| Compound | Space group | Functional | Remark | Result |
|---|---|---|---|---|
| Ti2ReB6 | P-6m2 | GGA-PBE | - | cell volume per atom 9.2 Å^3/atom |
| Cs2ZrF6 | Fm-3m | r²SCAN | - | centroid of the occupied Cs p-projected density of states -3.91 eV |
| YZrO2N | P-3m1 | r²SCAN | - | cell volume per atom 12.8 Å^3/atom |
| Cd3In2Si3O12 | Ia-3d | HSE | - | magnetization M 0.00 Bohr magnetons per atom |
| Ta2NbBr7 | I4/mmm | DD-r²SCANH with spin-orbit coupling | - | Eg^dir − Eg (DD-r2SCANH) 0.00 eV |
| Rb2CuAuCl6 | I4/mmm | HSEsol | - | enthalpy of formation -1.18 eV per atom |
| NaCuNi2O6 | C2/m | r²SCAN | - | calculated density 3.94 g/cm³; energy relative to competing phases 45 meV/atom; cohesive energy per atom 4.13 eV per atom |
| LiAsSe2 | Pnma | r²SCAN | - | net Bader charge of selenium -0.76 e |
| CsAgH2 | I-42d | the Wannier-Mott model (on r²SCAN's masses and permittivity) | by the Wannier-Mott model | calculated exciton binding energy included in the optical gap 0.10 eV |
| LiIn3P2Te2 | P-4m2 | HSEsol | - | calculated bandgap 1.52 eV |
| Mg3NiMn2O6 | P-3m1 | r²SCAN+U | - | calculated bandgap 2.75 eV |
| La2RuVO6 | P2_1/c | r²SCAN+U | the magnetic order is undecided | magnetization M 0.00 Bohr magnetons per atom |
| CoSeCl | C2/m | r²SCAN+rVV10 | - | calculated density 5.09 g/cm³; energy relative to competing phases 72 meV/atom; cohesive energy per atom 3.65 eV per atom |
| Pt2NiAl | P4/mmm | GGA-PBE | - | cell volume per atom 13.9 Å^3/atom |
| Ba3Rh5In | R-3m | r²SCAN | - | calculated density 8.99 g/cm³; energy relative to competing phases 47 meV/atom; cohesive energy per atom 4.21 eV per atom; density of states at the Fermi energy 0.53 per eV per atom |
| Eu2CuAlSn2 | P3m1 | r²SCAN+rVV10 | - | magnetization M 2.34 Bohr magnetons per atom |